DFT results

Task: estimate the r2SCAN+rVV10 result for isolated Rh atom on substrate-free 1H-MoS2 single layer with a through-thickness S divacancy, one S atom missing from each face at the same lateral site (at the transition state for passing through).
Answer: perpendicular distance from the mid-plane of the sheet 0.00 Å, Q_B(Rh) -0.61 e, Hirshfeld atomic spin moment, Rh 0.11 Bohr magnetons, total spin magnetic moment 1 Bohr magnetons, shortest Rh–Mo distance d_min 2.22 Å and sheet distortion energy (E_dist) 3.78 eV

Q: What does rev-vdW-DF2 give for single Mo atom on free-standing monolayer 1H-TaS2 with a single Ta vacancy (where it lands) (remark: the same calculation in r2SCAN+rVV10 missed its lab check)?
A: The perpendicular distance from the mid-plane of the sheet is 0.00 Å.

Task: estimate the r2SCAN+rVV10 result for one Au atom on free-standing monolayer h-BN with a single B vacancy, at 6% biaxial tension (at the transition state for passing through).
Answer: perpendicular distance from the mid-plane of the sheet 0.49 Å, Q_B(Au) 0.79 e, Hirshfeld atomic spin moment, Au 0.00 Bohr magnetons, total spin magnetic moment 0 Bohr magnetons, shortest Au–N distance d_min 1.96 Å and sheet distortion energy (E_dist) 0.53 eV

Task: estimate the r2SCAN+rVV10 result for one Mn atom on free-standing monolayer 1H-WSe2 with two neighbouring empty Se columns (at its deepest site).
Answer: perpendicular distance from the mid-plane of the sheet 1.85 Å, Q_B(Mn) 0.69 e, Hirshfeld atomic spin moment, Mn 4.34 Bohr magnetons, total spin magnetic moment 5 Bohr magnetons, shortest Mn–Se distance d_min 2.53 Å and shortest Mn–W distance d_min 2.69 Å

Task: estimate the r2SCAN+rVV10 result for one In atom on freestanding single-layer graphene hosting a DV(555-777) defect (where it lands) (remark: this method missed its lab check).
Answer: perpendicular distance from the mid-plane of the sheet 2.39 Å

Task: estimate the r2SCAN+rVV10 result for single Mn atom on freestanding pristine monolayer 1T-PtSe2 (where it lands) (remark: this method missed its lab check).
Answer: perpendicular distance from the mid-plane of the sheet 2.17 Å

Task: estimate the r2SCAN+rVV10 result for single Co atom on free-standing monolayer 1H-MoTe2 with a single Mo vacancy (where it lands) (remark: this method missed its lab check).
Answer: perpendicular distance from the mid-plane of the sheet 0.00 Å

Task: estimate the r2SCAN+rVV10 result for a pristine free-standing hexagonal SiO2 bilayer with one Ne atom on it (at the transition state for passing through).
Answer: perpendicular distance to the sheet mid-plane 2.10 Å, Bader effective charge of Ne -0.03 e, minimum Ne(guest)–O(sheet) distance 2.65 Å, minimum Ne(guest)–Si(sheet) distance 3.08 Å, enlargement of the opening, measured as the mean in-plane movement of the guest's nearest neighbours away from it 0.02 Å and maximal single-atom displacement in the host sheet 0.04 Å